DFT results

Q: What does HSE06 on r2SCAN geometries give for a Zn atom (bonded to 4 O; 2.94 Å from the defect) at an O vacancy with one H 3.8 Å away (charge -1; as H on metal; the missing O was bonded to 3 In and 1 Zn; the metals nearest to the vacant site are Zn at 1.8 Å, In at 1.8 Å, In at 2.2 Å, Zn at 2.9 Å and In at 3.2 Å) in amorphous In-Zn oxide (In:Zn = 2:1) (remark: such values missed their lab check; a learned potential made the glass; it may ionize in a larger cell; metals trap two of the electrons, and in HSE06 such forms are almost never as stable as charge +1)?
A: The quadrupole coupling C_Q of ⁶⁷Zn is 22.0 MHz.

Task: estimate the LAK on r2SCAN geometries result for a Zn atom (bonded to 5 O at 1.94 to 2.45 Å) in amorphous indium zinc oxide with an atomic In:Zn ratio of 1:2 (defect-free, melt-quenched sample 3) (remark: such values missed their lab check; a learned potential made the glass).
Answer: quadrupole coupling C_Q of ⁶⁷Zn -12.3 MHz

Task: estimate the r2SCAN result for a Zn atom (bonded to 5 O; 3.49 Å from the defect) at interstitial H (charge -1; as a hydroxyl; nearest metals Ga at 2.6 Å, Ga at 2.6 Å, Ga at 2.8 Å, Ga at 3.4 Å and Zn at 3.4 Å) in amorphous InGaZnO_x (In/Ga/Zn molar ratio 2/3/1) (remark: such values missed their lab check; a learned potential made the glass; it may ionize in a larger cell; metals trap two of the electrons, and in HSE06 such forms are almost never as stable as charge +1).
Answer: quadrupole coupling C_Q of ⁶⁷Zn 23.6 MHz and field-gradient asymmetry η 0.50

Task: estimate the HSE06 on r2SCAN geometries result for a Zn atom (bonded to 4 O; to 3 O without the defect; 2.95 Å from the defect) at an O vacancy holding one H (charge +1; as H on metal; the missing O was bonded to 2 Ga and 1 Zn; nearest metals Ga at 1.8 Å, Ga at 2.7 Å, Zn at 3.0 Å, Zn at 3.5 Å and Ga at 3.6 Å) in amorphous gallium zinc oxide with an atomic Ga:Zn ratio of 1:1 (remark: such values missed their lab check; a learned potential made the glass).
Answer: quadrupole coupling C_Q of ⁶⁷Zn -29.1 MHz

Task: estimate the r2SCAN result for a Zn atom (bonded to 4 O; 3.96 Å from the defect) at an O vacancy (charge +2; the missing O was bonded to 1 Ga and 2 Zn; nearest metals Zn at 1.7 Å, Ga at 2.6 Å, Zn at 3.1 Å, Zn at 3.2 Å and Ga at 3.3 Å) in amorphous Ga-Zn oxide (Ga:Zn = 1:2) (remark: such values missed their lab check; a learned potential made the glass; the sign means little, as η is near 1).
Answer: quadrupole coupling C_Q of ⁶⁷Zn 15.1 MHz and field-gradient asymmetry η 0.92

Q: What does LAK on r2SCAN geometries give for a Zn atom (bonded to 5 O at 2.01 to 2.31 Å) in amorphous In-Zn oxide (In:Zn = 1:3) (defect-free, quenched sample 7) (remark: such values missed their lab check; a learned potential made the glass)?
A: The quadrupole coupling C_Q of ⁶⁷Zn is 11.7 MHz.

Task: estimate the r2SCAN result for a Zn atom (bonded to 4 O; 2.50 Å from the defect) at an O vacancy holding two H (charge +2; as one H on metal and a hydroxyl; the missing O was bonded to 2 In and 2 Zn; nearest metals Zn at 1.8 Å, In at 2.4 Å, In at 2.4 Å, Zn at 2.8 Å and Zn at 3.6 Å) in amorphous indium zinc oxide with an atomic In:Zn ratio of 1:5 (remark: such values missed their lab check; a learned potential made the glass; the sign means little, as η is near 1).
Answer: quadrupole coupling C_Q of ⁶⁷Zn -20.1 MHz and field-gradient asymmetry η 0.94

Q: What does r2SCAN give for a Zn atom (bonded to 4 O; 2.24 Å from the defect) at an O vacancy (charge +2; the missing O was bonded to 1 Ga and 3 Zn; nearest metals Zn at 2.2 Å, Zn at 2.3 Å, Zn at 2.3 Å, Ga at 2.7 Å and Zn at 3.2 Å) in amorphous InGaZnO_x (In/Ga/Zn molar ratio 1/1/2) (remark: such values missed their lab check; a learned potential made the glass)?
A: The quadrupole coupling C_Q of ⁶⁷Zn is 47.8 MHz and the field-gradient asymmetry η is 0.24.

Task: estimate the r2SCAN with semicore states result for a Zn atom (bonded to 4 O at 1.92 to 2.02 Å) (the higher in coupling of 2 such) in amorphous indium zinc oxide with an atomic In:Zn ratio of 1:1 (defect-free, melt-quenched sample 7) (remark: such values missed their lab check; a learned potential made the glass).
Answer: quadrupole coupling C_Q of ⁶⁷Zn 25.9 MHz

Task: estimate the LAK on r2SCAN geometries result for a Zn atom (bonded to 4 O; 2.59 Å from the defect) at an O vacancy (charge 0; the missing O was bonded to 3 Ga; nearest metals Ga at 1.6 Å, Ga at 2.5 Å, Zn at 2.6 Å, Ga at 2.6 Å and Ga at 3.3 Å) in amorphous InGaZnO_x (In/Ga/Zn molar ratio 1/3/2) (remark: such values missed their lab check; a learned potential made the glass).
Answer: quadrupole coupling C_Q of ⁶⁷Zn 23.4 MHz

Q: What does LAK on r2SCAN geometries give for a Zn atom (bonded to 4 O at 1.96 to 2.02 Å) in amorphous Ga-Zn oxide (Ga:Zn = 1:5) (defect-free, quenched sample 4) (remark: such values missed their lab check; a learned potential made the glass; the sign means little, as η is near 1)?
A: The quadrupole coupling C_Q of ⁶⁷Zn is 5.8 MHz.

Task: estimate the r2SCAN with semicore states result for a Zn atom (bonded to 4 O at 1.93 to 1.99 Å) in amorphous gallium zinc oxide with an atomic Ga:Zn ratio of 2:1 (defect-free, melt-quenched sample 8) (remark: such values missed their lab check; a learned potential made the glass; the sign means little, as η is near 1).
Answer: quadrupole coupling C_Q of ⁶⁷Zn 11.8 MHz

Task: estimate the HSE06 on r2SCAN geometries result for a Zn atom (bonded to 4 O and 1 H; to 5 O without the defect; 1.89 Å from the defect) at an O vacancy holding one H (charge +1; as H on metal; the missing O was bonded to 1 Ga and 3 Zn; nearest metals Ga at 1.8 Å, Zn at 2.1 Å, Zn at 2.4 Å, Zn at 2.5 Å and In at 3.2 Å) in amorphous In-Ga-Zn oxide (In:Ga:Zn = 3:2:1) (remark: such values missed their lab check; a learned potential made the glass).
Answer: quadrupole coupling C_Q of ⁶⁷Zn 25.5 MHz

Q: What does r2SCAN give for a Zn atom (bonded to 4 O; 3.18 Å from the defect) at interstitial H (charge +1; as a hydroxyl; nearest metals Zn at 2.4 Å, Zn at 2.4 Å, Zn at 2.7 Å, In at 2.8 Å and Ga at 2.9 Å) in amorphous InGaZnO4 of low density (5.24 g/cm³) (remark: such values missed their lab check; a learned potential made the glass; includes a lasting rearrangement of the glass)?
A: The quadrupole coupling C_Q of ⁶⁷Zn is -10.5 MHz and the field-gradient asymmetry η is 0.33.

Q: What does LAK on r2SCAN geometries give for a Zn atom (bonded to 4 O; 1.89 Å from the defect) at an O vacancy (charge +2; the missing O was bonded to 4 Zn; nearest metals Zn at 1.9 Å, Zn at 2.0 Å, Zn at 2.2 Å, Zn at 2.5 Å and Zn at 3.4 Å) in amorphous InGaZnO_x (In/Ga/Zn molar ratio 1/1/4) (remark: such values missed their lab check; a learned potential made the glass; includes a lasting rearrangement of the glass)?
A: The quadrupole coupling C_Q of ⁶⁷Zn is -20.4 MHz.

Task: estimate the r2SCAN result for a Zn atom (neighbours O at 1.90, 1.91, 1.98 and 2.06 Å; nearest metal Ga at 2.87 Å; 2.47 Å from the defect) at an O vacancy (charge +2; the missing O was bonded to 1 In and 3 Zn; nearest metals Zn at 2.0 Å, Zn at 2.0 Å, In at 2.4 Å, Zn at 2.5 Å and Zn at 2.9 Å) in amorphous In-Ga-Zn oxide (In:Ga:Zn = 1:3:6) (remark: such values missed their lab check; a learned potential made the glass).
Answer: quadrupole coupling C_Q of ⁶⁷Zn 23.8 MHz and field-gradient asymmetry η 0.28

Task: estimate the r2SCAN result for a Zn atom (neighbours O at 1.90, 1.96 and 1.97 Å; H at 1.70 Å; nearest metal Zn at 2.66 Å; 1.7 Å from the defect) at an O vacancy with one H 2.3 Å away (charge -1; as H on metal; the missing O was bonded to 2 In and 1 Zn; the metals nearest to the vacant site are In at 1.6 Å, In at 1.8 Å, Zn at 2.3 Å, Zn at 2.8 Å and Zn at 3.3 Å) in amorphous In-Ga-Zn oxide (In:Ga:Zn = 2:1:2) (remark: such values missed their lab check; a learned potential made the glass; metals trap two of the electrons, and in HSE06 such forms are almost never as stable as charge +1).
Answer: quadrupole coupling C_Q of ⁶⁷Zn -7.8 MHz and field-gradient asymmetry η 0.87

Task: estimate the HSE06 on r2SCAN geometries result for a Zn atom (with a share of the trapped electrons; neighbours O at 2.02, 2.04 and 2.04 Å; nearest metal In at 2.57 Å; 2.3 Å from the defect) at interstitial H (charge -1; as a hydroxyl; nearest metals Zn at 2.3 Å, Ga at 2.3 Å, In at 2.5 Å, Ga at 2.8 Å and Ga at 3.0 Å) in amorphous In-Ga-Zn oxide (In:Ga:Zn = 1:4:1) (remark: such values missed their lab check; a learned potential made the glass; metals trap two of the electrons, and in HSE06 such forms are almost never as stable as charge +1).
Answer: quadrupole coupling C_Q of ⁶⁷Zn -11.3 MHz and field-gradient asymmetry η 0.39

Task: estimate the LAK on r2SCAN geometries result for a Zn atom (bonded to 4 O at 1.94 to 2.14 Å) in amorphous InGaZnO_x (In/Ga/Zn molar ratio 2/1/3) (defect-free, melt-quenched sample 3) (remark: such values missed their lab check; a learned potential made the glass).
Answer: quadrupole coupling C_Q of ⁶⁷Zn -21.2 MHz

Task: estimate the LAK on r2SCAN geometries result for a Zn atom (bonded to 5 O at 1.95 to 2.24 Å) in amorphous In-Ga-Zn oxide (In:Ga:Zn = 5:1:6) (defect-free, quenched sample 5) (remark: such values missed their lab check; a learned potential made the glass; the sign means little, as η is near 1).
Answer: quadrupole coupling C_Q of ⁶⁷Zn 25.3 MHz

Q: What does r2SCAN with semicore states give for a Zn atom (bonded to 5 O at 2.01 to 2.17 Å) in amorphous gallium zinc oxide with an atomic Ga:Zn ratio of 5:1 (defect-free, melt-quenched sample 4) (remark: such values missed their lab check; a learned potential made the glass)?
A: The quadrupole coupling C_Q of ⁶⁷Zn is 15.2 MHz.

Q: What does LAK on r2SCAN geometries give for a Zn atom (bonded to 4 O; 3.63 Å from the defect) at interstitial H (charge -1; as H on metal; nearest metals In at 1.8 Å, In at 2.0 Å, Zn at 2.5 Å, Zn at 2.7 Å and In at 2.9 Å) in amorphous In-Ga-Zn oxide (In:Ga:Zn = 5:1:3) (remark: such values missed their lab check; a learned potential made the glass; usually not the lowest form at this charge)?
A: The quadrupole coupling C_Q of ⁶⁷Zn is 21.9 MHz.

Q: What does LAK on r2SCAN geometries give for a Zn atom (bonded to 4 O; 3.85 Å from the defect) at an O vacancy (charge 0; the missing O was bonded to 3 In and 1 Zn; nearest metals In at 1.9 Å, In at 2.2 Å, Zn at 2.5 Å, In at 2.6 Å and Ga at 3.2 Å) in amorphous InGaZnO_x (In/Ga/Zn molar ratio 4/1/1) (remark: such values missed their lab check; a learned potential made the glass)?
A: The quadrupole coupling C_Q of ⁶⁷Zn is -30.9 MHz.